Computed values

At the DFT (PBEsol) level, NiCN2 in R-3m (-4.5% biaxial strain in the (0001) plane) shows a calculated band gap of 0.00 eV.